DFT results

Within r²SCAN+rVV10, N at the coincidence interface of Ir(111) with two sheets of graphene (one solute atom per 0.83 nm², matched at 13:16 surface cells, rotated by 13.9°, graphene strained by -0.5% and -0.5%) (remark: not checked against measurements; an idealized interface, with no sites tried inside the graphene) is found to have a free-surface segregation energy from an interstitial site in bulk Ir (negative if bound) (solute on the graphene fracture surface) of 1.59 eV.
Within r²SCAN+rVV10, wurtzite ZnO co-doped with Li (4.17% of cation sites) and Sc (4.17% of cation sites) (stress-free, one quasi-random Zn44Li2Sc2O48 cell) (remark: not checked against measurements) is found to have a static dielectric constant in the c-plane, strain-clamped of 8.59 and a static k value along c at fixed strain of 9.65.
Within HSE06 on r²SCAN+rVV10 geometries, a free-standing (101) film of 8 cation layers cut from polar orthorhombic (Pca21) Hf0.5Zr0.5O2 (polar axis c, Hf and Zr in alternate planes, with 3 × (O replaced by NH) on each face per 37 Å² cell) (remark: not checked against measurements; includes the effect of the field from its faces' net charge; it may have no barrier to the lower form; only metastable) is found to have a slab excess energy over the bulk crystal and isolated NH3 and H2O at 0 K, divided by the combined area of both faces of 3.221 J m-2, an energy with respect to the bulk monoclinic (P21/c) phase and isolated NH3 and H2O molecules at 0 K of 991.3 meV per cation and a ΔE_rxn of the bare slab with NH3, evolving H2O, per O exchanged for NH (negative if exothermic) of 1.091 eV.
Within rev-vdW-DF2, a layer of O(ads) on Si-terminated hex-MoSi2(10-11) (1.07 nm² cell) (remark: the surface itself rearranges; may be far too high, as forms that rebuild the surface were set aside) is found to have a work function at a coverage of 23.4 per nm² of 5.59 eV.
the gas-phase reaction HfCpCl3 + Si(CH3)(OSiH3)3 → Hf(CH3)CpCl2 + SiCl(OSiH3)3 (second reactant: a molecular model of a methyl; surface modeled: a low-k organosilicate) was studied in CCSD(T)//ωB97X-D3(BJ) (remark: not checked against measurements), where its enthalpy of reaction at 298 K equals 99.5 kJ/mol.
MoOF4 adsorbed on a full inhibitor layer of bis(dimethylamino)dimethylsilane (bound by SiMe2(NMe2)2 → SiC6H17N2* + ½ H2; 2.0 per nm²) on clean Mo(110) surface (1.54 nm² cell) was studied in r²SCAN+rVV10 (remark: the inhibitors move aside, over an unknown barrier), where its d_min(O_molecule–Mo_surface) equals 2.05 Å, its minimum adsorbate–surface Mo–Mo distance equals 2.63 Å, its Δz of the precursor's Mo from the undisturbed layer's top heavy atom, positive above it equals -3.2 Å and its Bader net charge of the adsorbate equals -2.42 e.
Within r²SCAN+rVV10, the etch step *PtCl + *Cl → PtCl2(g) (the Pt is an adatom, and takes Cl from the terrace) on Pt(111) with a terrace Cl coverage of 5.6 nm⁻² (1.07 nm² cell) (remark: its electronic state is in doubt; the open-shell product is less sure) is found to have a ZPE correction to the reaction energy with products fully separated of -0.02 eV.
An O atom (bonded to 4 In; to 3 In and 1 Zn without the defect; 3.42 Å from the defect) at interstitial H (charge -1; as a hydroxyl; nearest metals Ga at 2.4 Å, In at 2.4 Å, In at 2.7 Å, Ga at 2.9 Å and In at 2.9 Å) in amorphous InGaZnO_x (In/Ga/Zn molar ratio 5/1/3) was studied in r2SCAN (remark: such values missed their lab check; a learned potential made the glass; the structure isn't a minimum in HSE06; metals trap two of the electrons, and in HSE06 such forms are almost never as stable as charge +1; includes a lasting rearrangement of the glass), where its NQCC C_Q for ¹⁷O equals -2.03 MHz and its electric field gradient asymmetry parameter equals 0.81.
bulk ZnO (P63mc) in which lutetium occupies 6.25% of the zinc positions (impurity density 2.6×10²¹ cm⁻³) (periodic array of neutral dopants, at the undoped r2SCAN lattice, no spin-orbit coupling) was studied in HSE06 on r²SCAN geometries (remark: not checked against measurements), where its ratio of doped to pristine band group velocity at the Fermi level, with supercell folding corrected for equals 1.03, its Fermi-surface spectral weight of the unfolded band equals 97 %, its Lu band character at E_F equals 3.4 % and its percentage contribution of the replaced atom to the undoped band at the Fermi level equals 2.7 %.
Within r²SCAN on r²SCAN+rVV10 geometries, a Mg atom (in C5H5Mg; bonded to 5 C, and to 3 Cu of the surface) of reacted MgCp2 (split into C5H5Mg (on Cu) and C5H5 (on Cu)) on clean Cu(111) surface (coverage 1.14 per nm²) (remark: other products may be lower) is found to have a Bader effective charge of magnesium in the ground state of 1.53 e, a q_Bader(Mg) with the core hole (hole charge included) of 1.23 e and a gain in QTAIM electron population of the adsorbate due to the core hole (exaggerates the charge transfer) of 1.24.
Within PBEsol ΔSCF on r²SCAN geometries, a Zn–vacancy defect pair (Zn_In–V_O) in bixbyite indium(III) oxide (Ia-3) (charge +1, on the In site with 6 O at 2.13 to 2.23 Å, atom: In with 5 O at 2.09 to 2.15 Å, 2.4 Å from the defect) (remark: such values missed their lab check, which had only other elements) is found to have an In 3d XPS chemical shift vs. the equivalent site in the defect-free crystal of 0.78 eV and an In 3d XPS chemical shift vs. the mean of all indium sites in the defect-free crystal of 0.75 eV.
Within r²SCAN+rVV10, wurtzite-structure GaN with 16.7% of its cation sites occupied by Sc ((0001) film at -3% biaxial strain, one quasi-random Ga40Sc8N48 cell, lowest unconstrained path found for polarization reversal in 48 formula units) is found to have a transition-state cell volume normalised by the number of cation sites of 23.20 Å³, an axial ratio c/a of the saddle-point configuration of 1.734 and a theoretical band-gap energy (at the transition state) of 2.70 eV.